First-principles data

When a vertical stack of monolayer WS2 (top) and polar monolayer CuInP2S6 (bottom) (2×2 on 1×1 cells, the polar layer strained to fit, the polar layer's dipole away from WS2, which lies on its side without the Cu) is calculated with r2SCAN+rVV10 (remark: not checked against measurements), the valence band offset (WS2's edge minus the polar layer's) is 0.743 eV, the valence band edge of WS2 relative to the vacuum below the polar layer is -5.425 eV, the conduction band offset (WS2's edge minus the polar layer's) is 1.048 eV and the conduction band edge of WS2 relative to the vacuum below the polar layer is -3.490 eV.
When atomic hydrogen on bare m-ZrO2(001) (coverage 0.93 per nm²) is calculated with r2SCAN+rVV10 (remark: the surface is metastable, as it has a lower form), the net Bader charge on the adsorbate is 0.57 e, the vacuum level shift on adsorption is -0.11 eV and the magnitude of the adsorbate's Hirshfeld spin moment is 0.03 μB.